Benchmark for tetragonal CrB

Lattice constant c: lab: 15.72 Å (MoB type (low-temperature modification)) | calculated: PBE 15.66 Å; r2SCAN 15.6 Å; PBEsol 15.54 Å
Lattice constant a: lab: 2.94 Å (MoB type (low-temperature modification)) | calculated: r2SCAN 2.903 Å; PBE 2.917 Å; PBEsol 2.893 Å
Density: lab: 6200 kg/m³, or 6.2 g/cm³ (tetragonal); 6.14 g/cm³ (tetragonal) | calculated: PBE 6.25 g/cm³; r2SCAN 6.33 g/cm³; PBEsol 6.417 g/cm³